Ag2Br2HgI2 in P1, no. 1 was studied in r2SCAN meta-GGA, where its volume equals 35.1 Å³/atom.